DFT results

crystal; symmetry; case; theory; theoretical band gap [eV]
ordered Ga₀.₂₅Sc₀.₇₅N; No. 6; -; PBEsol; 1.02
Pb₃Ge₈C; No. 6; in the Sn₃Ge₈C lattice; PBE+D3; 0.00